Computed values

When As$_2$Te$_2$S (R-3m, #166) is calculated with r2SCAN+rVV10, the heat of formation is -0.04 eV per atom.

When Ca$_6$PbO$_8$ (Fm-3m, #225) is calculated with r²SCAN, the heat of formation is -2.79 eV per atom.

We ran r2SCAN+rVV10 on Ga$_2$MoO$_6$ (P4$_2$/mnm, #136) and found that its heat of formation is -2.07 eV per atom.

When fluorite-type AuGa$_2$ is calculated with r²SCAN, the heat of formation is -0.23 eV per atom.

We ran GGA-PBEsol on Sc$_3$Se$_2$S$_2$ (C2/m, #12) and found that its heat of formation is -1.91 eV per atom.

We ran r2SCAN+rVV10 on PrAuGa3 (I4mm) and found that its heat of formation is -0.70 eV per atom.

We ran r²SCAN on MgRuO$_4$ (I4$_1$md, #109) and found that its heat of formation is -1.57 eV per atom.

When Co$_2$SbO$_6$ (P-31m, #162) is calculated with r2SCAN+rVV10, the heat of formation is -1.36 eV per atom.

We ran r2SCAN+rVV10 on Cd$_2$SnGeAs$_4$ (I-4, #82) and found that its heat of formation is -0.15 eV per atom.

When Bi$_2$SeS$_2$ (R-3m, #166) is calculated with r²SCAN, the heat of formation is -0.39 eV per atom.

When Rb$_2$Pb$_4$O$_7$ (P-1, #2) is calculated with r²SCAN, the heat of formation is -1.27 eV per atom.

We ran r²SCAN on Y$_3$O$_4$Br (Cmcm, #63) and found that its heat of formation is -3.63 eV per atom.